melt-quenched amorphous (La2O3)0.418(SiO2)0.582 by r2SCAN+rVV10 (remark: a learned potential made the glass) -> phonon heat capacity Cv(100 K) in the harmonic approximation 0.192 J g⁻¹ K⁻¹, phonon heat capacity Cv(150 K) in the harmonic approximation 0.271 J g⁻¹ K⁻¹, phonon heat capacity Cv(200 K) in the harmonic approximation 0.329 J g⁻¹ K⁻¹, phonon heat capacity Cv(250 K) in the harmonic approximation 0.373 J g⁻¹ K⁻¹, phonon heat capacity Cv(300 K) in the harmonic approximation 0.407 J g⁻¹ K⁻¹, phonon heat capacity Cv(400 K) in the harmonic approximation 0.455 J g⁻¹ K⁻¹
a-Fe72W5B11P12 (at.%) by DFT (r2SCAN) (remark: a learned potential made the glass) -> phonon heat capacity Cv(100 K) in the harmonic approximation 0.216 J g⁻¹ K⁻¹, phonon heat capacity Cv(150 K) in the harmonic approximation 0.302 J g⁻¹ K⁻¹, phonon heat capacity Cv(200 K) in the harmonic approximation 0.352 J g⁻¹ K⁻¹, phonon heat capacity Cv(250 K) in the harmonic approximation 0.382 J g⁻¹ K⁻¹, phonon heat capacity Cv(300 K) in the harmonic approximation 0.402 J g⁻¹ K⁻¹, phonon heat capacity Cv(400 K) in the harmonic approximation 0.424 J g⁻¹ K⁻¹
melt-quenched amorphous Si0.8Ca0.2O0.686N0.743 by r2SCAN+rVV10 (remark: a learned potential made the glass) -> phonon heat capacity Cv(500 K) in the harmonic approximation 0.930 J g⁻¹ K⁻¹, phonon heat capacity Cv(600 K) in the harmonic approximation 0.989 J g⁻¹ K⁻¹
amorphous Zr67W28Ir5 by DFT (r2SCAN) (remark: a learned potential made the glass; some cells are partly ordered) -> phonon heat capacity Cv(500 K) in the harmonic approximation 0.201 J g⁻¹ K⁻¹, phonon heat capacity Cv(600 K) in the harmonic approximation 0.202 J g⁻¹ K⁻¹
melt-quenched amorphous (HfO2)0.773(La2O3)0.227 by r2SCAN+rVV10 (remark: a learned potential made the glass) -> phonon heat capacity Cv(500 K) in the harmonic approximation 0.331 J g⁻¹ K⁻¹, phonon heat capacity Cv(600 K) in the harmonic approximation 0.341 J g⁻¹ K⁻¹
melt-quenched amorphous (ZrO2)0.57(HfO2)0.218(BaO)0.176(Sc2O3)0.036 by r2SCAN+rVV10 (remark: a learned potential made the glass) -> phonon heat capacity Cv(500 K) in the harmonic approximation 0.440 J g⁻¹ K⁻¹, phonon heat capacity Cv(600 K) in the harmonic approximation 0.453 J g⁻¹ K⁻¹
a-W76Zr24 (at.%) by DFT (r2SCAN) (remark: a learned potential made the glass; some cells are partly ordered) -> phonon heat capacity Cv(500 K) in the harmonic approximation 0.152 J g⁻¹ K⁻¹, phonon heat capacity Cv(600 K) in the harmonic approximation 0.153 J g⁻¹ K⁻¹
melt-quenched amorphous (SnO2)0.494(Ga2O3)0.169(In2O3)0.13(ZnO)0.208 by r2SCAN+rVV10 (remark: a learned potential made the glass) -> phonon heat capacity Cv(100 K) in the harmonic approximation 0.174 J g⁻¹ K⁻¹, phonon heat capacity Cv(150 K) in the harmonic approximation 0.258 J g⁻¹ K⁻¹, phonon heat capacity Cv(200 K) in the harmonic approximation 0.323 J g⁻¹ K⁻¹, phonon heat capacity Cv(250 K) in the harmonic approximation 0.371 J g⁻¹ K⁻¹, phonon heat capacity Cv(300 K) in the harmonic approximation 0.407 J g⁻¹ K⁻¹, phonon heat capacity Cv(400 K) in the harmonic approximation 0.452 J g⁻¹ K⁻¹
melt-quenched amorphous (SnO2)0.656(GeO2)0.169(In2O3)0.058(ZnO)0.116 by r2SCAN+rVV10 (remark: a learned potential made the glass) -> phonon heat capacity Cv(100 K) in the harmonic approximation 0.167 J g⁻¹ K⁻¹, phonon heat capacity Cv(150 K) in the harmonic approximation 0.248 J g⁻¹ K⁻¹, phonon heat capacity Cv(200 K) in the harmonic approximation 0.311 J g⁻¹ K⁻¹, phonon heat capacity Cv(250 K) in the harmonic approximation 0.359 J g⁻¹ K⁻¹, phonon heat capacity Cv(300 K) in the harmonic approximation 0.395 J g⁻¹ K⁻¹, phonon heat capacity Cv(400 K) in the harmonic approximation 0.441 J g⁻¹ K⁻¹
amorphous Al73Ge27 oxide by r2SCAN+rVV10 (remark: a learned potential made the glass) -> phonon heat capacity Cv(500 K) in the harmonic approximation 0.842 J g⁻¹ K⁻¹, phonon heat capacity Cv(600 K) in the harmonic approximation 0.885 J g⁻¹ K⁻¹
amorphous Sb49Te51 by r2SCAN+rVV10 (remark: a learned potential made the glass) -> phonon heat capacity Cv(100 K) in the harmonic approximation 0.170 J g⁻¹ K⁻¹, phonon heat capacity Cv(150 K) in the harmonic approximation 0.185 J g⁻¹ K⁻¹, phonon heat capacity Cv(200 K) in the harmonic approximation 0.191 J g⁻¹ K⁻¹, phonon heat capacity Cv(250 K) in the harmonic approximation 0.194 J g⁻¹ K⁻¹, phonon heat capacity Cv(300 K) in the harmonic approximation 0.196 J g⁻¹ K⁻¹, phonon heat capacity Cv(400 K) in the harmonic approximation 0.198 J g⁻¹ K⁻¹
melt-quenched amorphous (HfO2)0.644(Nb2O5)0.13(TiO2)0.226 by r2SCAN+rVV10 (remark: a learned potential made the glass) -> phonon heat capacity Cv(500 K) in the harmonic approximation 0.413 J g⁻¹ K⁻¹, phonon heat capacity Cv(600 K) in the harmonic approximation 0.427 J g⁻¹ K⁻¹
a-Mo60Y24Ti16 (at.%) by DFT (r2SCAN) (remark: a learned potential made the glass) -> phonon heat capacity Cv(500 K) in the harmonic approximation 0.283 J g⁻¹ K⁻¹, phonon heat capacity Cv(600 K) in the harmonic approximation 0.285 J g⁻¹ K⁻¹
melt-quenched amorphous Ge40Se39S21 (at.%) by r2SCAN+rVV10 (remark: a learned potential made the glass) -> phonon heat capacity Cv(100 K) in the harmonic approximation 0.237 J g⁻¹ K⁻¹, phonon heat capacity Cv(150 K) in the harmonic approximation 0.292 J g⁻¹ K⁻¹, phonon heat capacity Cv(200 K) in the harmonic approximation 0.322 J g⁻¹ K⁻¹, phonon heat capacity Cv(250 K) in the harmonic approximation 0.338 J g⁻¹ K⁻¹, phonon heat capacity Cv(300 K) in the harmonic approximation 0.348 J g⁻¹ K⁻¹, phonon heat capacity Cv(400 K) in the harmonic approximation 0.359 J g⁻¹ K⁻¹
melt-quenched amorphous Fe56Ge11B27C6 (at.%) by DFT (r2SCAN) (remark: a learned potential made the glass) -> phonon heat capacity Cv(500 K) in the harmonic approximation 0.535 J g⁻¹ K⁻¹, phonon heat capacity Cv(600 K) in the harmonic approximation 0.547 J g⁻¹ K⁻¹
melt-quenched amorphous (HfO2)0.841(SiO2)0.133(Y2O3)0.026 by r2SCAN+rVV10 (remark: a learned potential made the glass) -> phonon heat capacity Cv(500 K) in the harmonic approximation 0.351 J g⁻¹ K⁻¹, phonon heat capacity Cv(600 K) in the harmonic approximation 0.364 J g⁻¹ K⁻¹
melt-quenched amorphous (B2O3)0.258(SiO2)0.503(TiO2)0.239 by r2SCAN+rVV10 (remark: a learned potential made the glass) -> phonon heat capacity Cv(500 K) in the harmonic approximation 1.00 J g⁻¹ K⁻¹, phonon heat capacity Cv(600 K) in the harmonic approximation 1.07 J g⁻¹ K⁻¹
melt-quenched amorphous Si47C53 (at.%, mass density 2.406 g cm⁻³) by r2SCAN+rVV10 (remark: a learned potential made the glass; the glass is under strong stress) -> phonon heat capacity Cv(500 K) in the harmonic approximation 1.04 J g⁻¹ K⁻¹, phonon heat capacity Cv(600 K) in the harmonic approximation 1.10 J g⁻¹ K⁻¹
a-Fe59Sc12B29 (at.%) by DFT (r2SCAN) (remark: a learned potential made the glass) -> phonon heat capacity Cv(500 K) in the harmonic approximation 0.556 J g⁻¹ K⁻¹, phonon heat capacity Cv(600 K) in the harmonic approximation 0.569 J g⁻¹ K⁻¹
melt-quenched amorphous Sb13Te37Se23S27 (at.%) by r2SCAN+rVV10 (remark: a learned potential made the glass) -> phonon heat capacity Cv(100 K) in the harmonic approximation 0.203 J g⁻¹ K⁻¹, phonon heat capacity Cv(150 K) in the harmonic approximation 0.235 J g⁻¹ K⁻¹, phonon heat capacity Cv(200 K) in the harmonic approximation 0.251 J g⁻¹ K⁻¹, phonon heat capacity Cv(250 K) in the harmonic approximation 0.259 J g⁻¹ K⁻¹, phonon heat capacity Cv(300 K) in the harmonic approximation 0.264 J g⁻¹ K⁻¹, phonon heat capacity Cv(400 K) in the harmonic approximation 0.270 J g⁻¹ K⁻¹
melt-quenched amorphous Ge31Sb16Se53 (at.%) by r2SCAN+rVV10 (remark: a learned potential made the glass) -> phonon heat capacity Cv(100 K) in the harmonic approximation 0.215 J g⁻¹ K⁻¹, phonon heat capacity Cv(150 K) in the harmonic approximation 0.253 J g⁻¹ K⁻¹, phonon heat capacity Cv(200 K) in the harmonic approximation 0.270 J g⁻¹ K⁻¹, phonon heat capacity Cv(250 K) in the harmonic approximation 0.279 J g⁻¹ K⁻¹, phonon heat capacity Cv(300 K) in the harmonic approximation 0.284 J g⁻¹ K⁻¹, phonon heat capacity Cv(400 K) in the harmonic approximation 0.290 J g⁻¹ K⁻¹
amorphous Al34Sn32In20Ga14 oxide by r2SCAN+rVV10 (remark: a learned potential made the glass) -> phonon heat capacity Cv(500 K) in the harmonic approximation 0.546 J g⁻¹ K⁻¹, phonon heat capacity Cv(600 K) in the harmonic approximation 0.567 J g⁻¹ K⁻¹
melt-quenched amorphous (ZnO)0.813(Al2O3)0.099(SnO2)0.088 by r2SCAN+rVV10 (remark: a learned potential made the glass) -> phonon heat capacity Cv(100 K) in the harmonic approximation 0.232 J g⁻¹ K⁻¹, phonon heat capacity Cv(150 K) in the harmonic approximation 0.333 J g⁻¹ K⁻¹, phonon heat capacity Cv(200 K) in the harmonic approximation 0.411 J g⁻¹ K⁻¹, phonon heat capacity Cv(250 K) in the harmonic approximation 0.469 J g⁻¹ K⁻¹, phonon heat capacity Cv(300 K) in the harmonic approximation 0.511 J g⁻¹ K⁻¹, phonon heat capacity Cv(400 K) in the harmonic approximation 0.566 J g⁻¹ K⁻¹
melt-quenched amorphous HfO2–ZrO2 (78 mol% HfO2, 22 mol% ZrO2) by r2SCAN+rVV10 (remark: a learned potential made the glass) -> phonon heat capacity Cv(100 K) in the harmonic approximation 0.122 J g⁻¹ K⁻¹, phonon heat capacity Cv(150 K) in the harmonic approximation 0.184 J g⁻¹ K⁻¹, phonon heat capacity Cv(200 K) in the harmonic approximation 0.233 J g⁻¹ K⁻¹, phonon heat capacity Cv(250 K) in the harmonic approximation 0.270 J g⁻¹ K⁻¹, phonon heat capacity Cv(300 K) in the harmonic approximation 0.296 J g⁻¹ K⁻¹, phonon heat capacity Cv(400 K) in the harmonic approximation 0.330 J g⁻¹ K⁻¹
melt-quenched amorphous Ge32Te24Se25S19 (at.%) by r2SCAN+rVV10 (remark: a learned potential made the glass) -> phonon heat capacity Cv(100 K) in the harmonic approximation 0.207 J g⁻¹ K⁻¹, phonon heat capacity Cv(150 K) in the harmonic approximation 0.250 J g⁻¹ K⁻¹, phonon heat capacity Cv(200 K) in the harmonic approximation 0.272 J g⁻¹ K⁻¹, phonon heat capacity Cv(250 K) in the harmonic approximation 0.285 J g⁻¹ K⁻¹, phonon heat capacity Cv(300 K) in the harmonic approximation 0.293 J g⁻¹ K⁻¹, phonon heat capacity Cv(400 K) in the harmonic approximation 0.301 J g⁻¹ K⁻¹
melt-quenched amorphous (SiO2)0.75(B2O3)0.131(Al2O3)0.119 by r2SCAN+rVV10 (remark: a learned potential made the glass; the cells have voids) -> phonon heat capacity Cv(500 K) in the harmonic approximation 1.02 J g⁻¹ K⁻¹, phonon heat capacity Cv(600 K) in the harmonic approximation 1.09 J g⁻¹ K⁻¹
amorphous Zn44Si30W20In6 oxide by r2SCAN+rVV10 (remark: a learned potential made the glass) -> phonon heat capacity Cv(100 K) in the harmonic approximation 0.202 J g⁻¹ K⁻¹, phonon heat capacity Cv(150 K) in the harmonic approximation 0.288 J g⁻¹ K⁻¹, phonon heat capacity Cv(200 K) in the harmonic approximation 0.354 J g⁻¹ K⁻¹, phonon heat capacity Cv(250 K) in the harmonic approximation 0.405 J g⁻¹ K⁻¹, phonon heat capacity Cv(300 K) in the harmonic approximation 0.445 J g⁻¹ K⁻¹, phonon heat capacity Cv(400 K) in the harmonic approximation 0.502 J g⁻¹ K⁻¹
amorphous Si70B30 oxynitride with 43% N by r2SCAN+rVV10 (remark: a learned potential made the glass) -> phonon heat capacity Cv(500 K) in the harmonic approximation 1.03 J g⁻¹ K⁻¹, phonon heat capacity Cv(600 K) in the harmonic approximation 1.11 J g⁻¹ K⁻¹
amorphous As5Se67Te28 by r2SCAN+rVV10 (remark: a learned potential made the glass) -> phonon heat capacity Cv(100 K) in the harmonic approximation 0.208 J g⁻¹ K⁻¹, phonon heat capacity Cv(150 K) in the harmonic approximation 0.237 J g⁻¹ K⁻¹, phonon heat capacity Cv(200 K) in the harmonic approximation 0.250 J g⁻¹ K⁻¹, phonon heat capacity Cv(250 K) in the harmonic approximation 0.257 J g⁻¹ K⁻¹, phonon heat capacity Cv(300 K) in the harmonic approximation 0.260 J g⁻¹ K⁻¹, phonon heat capacity Cv(400 K) in the harmonic approximation 0.264 J g⁻¹ K⁻¹
melt-quenched amorphous (SiO2)0.66(TiO2)0.25(SrO)0.09 by r2SCAN+rVV10 (remark: a learned potential made the glass) -> phonon heat capacity Cv(100 K) in the harmonic approximation 0.259 J g⁻¹ K⁻¹, phonon heat capacity Cv(150 K) in the harmonic approximation 0.395 J g⁻¹ K⁻¹, phonon heat capacity Cv(200 K) in the harmonic approximation 0.506 J g⁻¹ K⁻¹, phonon heat capacity Cv(250 K) in the harmonic approximation 0.598 J g⁻¹ K⁻¹, phonon heat capacity Cv(300 K) in the harmonic approximation 0.673 J g⁻¹ K⁻¹, phonon heat capacity Cv(400 K) in the harmonic approximation 0.784 J g⁻¹ K⁻¹
amorphous C79H21 at 2.171 g/cm³ by r2SCAN+rVV10 (remark: a learned potential made the glass) -> phonon heat capacity Cv(500 K) in the harmonic approximation 1.42 J g⁻¹ K⁻¹, phonon heat capacity Cv(600 K) in the harmonic approximation 1.63 J g⁻¹ K⁻¹
melt-quenched amorphous Hf0.82Lu0.18O0.764N0.764 by r2SCAN+rVV10 (remark: a learned potential made the glass) -> phonon heat capacity Cv(100 K) in the harmonic approximation 0.109 J g⁻¹ K⁻¹, phonon heat capacity Cv(150 K) in the harmonic approximation 0.155 J g⁻¹ K⁻¹, phonon heat capacity Cv(200 K) in the harmonic approximation 0.192 J g⁻¹ K⁻¹, phonon heat capacity Cv(250 K) in the harmonic approximation 0.220 J g⁻¹ K⁻¹, phonon heat capacity Cv(300 K) in the harmonic approximation 0.240 J g⁻¹ K⁻¹, phonon heat capacity Cv(400 K) in the harmonic approximation 0.266 J g⁻¹ K⁻¹